Computed values

According to PBEsol, Co3Pt6CuNi2 (C2/m, no. 12) has a mixing enthalpy with respect to R-3m CoPt2Cu and R-3m CoPt2Ni of 6.872 meV atom⁻¹, a Poisson's ratio (Hill) of 0.305, a polycrystalline longitudinal elastic wave velocity vl of 4.966 km s⁻¹, an aggregate shear-wave velocity VS of 2.629 km s⁻¹ and a Debye temperature ΘD from the average sound velocity of 371.1 K.